Task: estimate the r2SCAN with HSE06 band edges result for a nitrogen-for-sulfur substitution in wurtzite-kesterite Cu2ZnSiS4 (2a position with (x, y, z) = (0.16, 0.17, 0.5)) (remark: further charges may be stable).
Answer: emission width at 300 K (electron capture at charge 0) 0.25 eV